{"compound": "AuIrTi4", "space_group": "P4/mmm", "method": "r2SCAN meta-GGA", "lattice constant a [Å]": 3.037, "lattice constant c [Å]": 10.51, "density [g/cm³]": 9.943, "mean distance to the nearest neighbour [Å]": 2.746, "shortest distance between two atoms [Å]": 2.683}
{"compound": "TiTa5Pt2", "space_group": "P-4m2", "system": "neutral Pt vacancy, 32-atom cell, from the pure elements", "method": "MACE-MPA-0 (machine-learned potential)", "formation energy [eV]": 4.9}
{"compound": "InCu4La", "space_group": "F-43m", "method": "sX-LDA", "computed gap between filled and empty levels [eV]": 0.016}
{"compound": "Cd2OS", "space_group": "Cm", "system": "(010) surface, 7.7 Å film", "method": "GGA-PBEsol", "electron affinity [eV]": 4.7}
{"compound": "Co2MnSe6", "space_group": "C2/m", "method": "MS-B86bl", "net magnetic moment [μB/atom]": 0.3}
{"compound": "Ni3Ir3Zr2", "space_group": "Pmmm", "method": "HSE06 hybrid DFT", "density of states within about 0.4 eV of the Fermi level [states/eV per atom]": 0.551, "shear modulus (Hill average) [GPa]": 117.1, "Young's modulus (Hill average) [GPa]": 301.4, "Poisson's ratio (Hill average)": 0.287}
{"compound": "Mg4YPt5", "space_group": "P4/mmm", "method": "GGA-PBEsol", "remark": "without LO-TO splitting", "highest zone-center phonon frequency [cm-1]": 371}
{"compound": "AlBaLiF6", "space_group": "P312", "method": "SCAN+rVV10", "remark": "doubtful: it includes the strain energy of another functional's geometry", "formation energy [eV/atom]": -3.9}
{"compound": "Gd4Sr3O9", "space_group": "R3", "system": "neutral vacancy on the Sr sublattice (site 1 of 3), 32-atom supercell, referenced to the pure elements", "method": "r2SCAN meta-GGA", "formation energy [eV]": 8.2}
{"compound": "Cd3Hg2Se4Te", "space_group": "P1", "method": "HSE06 hybrid DFT", "computed widest gap near the Fermi level [eV]": 0.547, "computed gap between filled and empty levels [eV]": 0.547}
{"compound": "MgZnIn", "space_group": "P-6m2", "system": "(11-20) surface, 6.9 Å film", "method": "r2SCAN meta-GGA", "work function [eV]": 4.1}
{"compound": "ordered InP0.125As0.875", "space_group": "Cm", "system": "Fe-on-In substitution (site 5 of 8), substituted fraction x = 1/16", "method": "HSE06 hybrid DFT", "computed widest gap near the Fermi level [eV]": 0.622, "computed gap between filled and empty levels [eV]": 0.622, "net spin moment of the cell [μB]": 5, "largest spin moment on one atom [μB]": 3.864}